Simulation summary

With r²SCAN+rVV10, we obtain for ordered Zr2Al0.5In0.5 [Cm] (remark: doubtful: it includes the strain energy of another functional's geometry) an energy relative to the P-6m2 order of -4.782 meV/atom.
With r²SCAN-L, we obtain for HfNbCS [P63mc] (remark: doubtful: it includes the strain energy of another functional's geometry) an energy relative to the P-6m2 order of 0.028 meV/atom.
Calculations on Mg4Pd2GaAl [P-62m] with DFT (PBEsol) yield an energy relative to the P-6m2 order of -2.347 meV/atom.
Calculations on Ca2Cu2AsSb [Pmma] with PET-OMAD-S (machine-learned potential) yield an energy relative to the P-6m2 order of -5.437 meV/atom.
Calculations on Ni3In2Bi [P6/mmm] (P6/mmm order with 67% unlike pairs) with DFT-LDA (remark: doubtful: it includes the strain energy of another functional's geometry) yield an energy relative to the P-6m2 order of 13.15 meV/atom.
With TM, we obtain for Pt2Zn4GaSi [P-6] (remark: doubtful: it includes the strain energy of another functional's geometry) an energy relative to the P-6m2 order of -17.06 meV/atom.
Calculations on ordered Hf0.5Ti1.5Sn [P-3m1] (P-3m1 site ordering, fraction of unlike pairs = 57%) with r2SCAN meta-GGA yield an energy relative to the P-6m2 order of -70.34 meV/atom.
Calculations on LuScH2Br4 [P-6] with HSE06+D3 yield an energy relative to the P-6m2 order of -2.517 meV/atom.
Calculations on YRu3AlSn [P63/mmc] with HSE06 hybrid DFT (remark: doubtful: it includes the strain energy of another functional's geometry) yield an energy relative to the P-6m2 order of 19.14 meV/atom.